Calculated properties

calcite-type manganese(II) carbonate by PBEsol -> maximum spin magnetic moment on a single atom 4.450 Bohr magnetons [expt.: ordered moment 5 μB (calcite, for Mn)]
Ir-Cu-Al compound IrCu2Al in R3m, rhombohedral, on the lattice of AgCu2Al by r2SCAN -> mean nearest-neighbour (NN) spacing 2.544 Å, mean distance between the iridium site and the 14 closest atoms 2.782 Å
NbTiGe2Si2 in C2, monoclinic, -1.6% biaxial strain in the (100) plane by revPBE -> calculated band gap Eg 0.0 eV
Fe-Pt-Ni compound FePtNi in I4mm, tetragonal by EAM (force field) -> B0 228 GPa